Calculated properties

Within r2SCAN molecular dynamics, a struck F lattice atom in AlF3 (α-AlF3 structure, bonded to 2 Al, 176-atom cell at 0 K, kicked about 3° off [11-20], 39° from pointing at a bonded neighbour, on a line that passes 0.2 Å from the F atom 4.8 Å ahead, one trajectory after a recoil of 22.6 eV) is found to have a distance of the struck atom from its site (at 2.97 fs) of 0.44 Å, a distance of the struck atom from its site (at 4.46 fs) of 0.65 Å, a distance of the struck atom from its site (at 6 fs) of 0.85 Å, a distance of the struck atom from its site (at 9.4 fs) of 1.21 Å, a distance of the struck atom from its site (at 13.51 fs) of 1.53 Å and a distance of the struck atom from its site (at 19.87 fs) of 1.89 Å.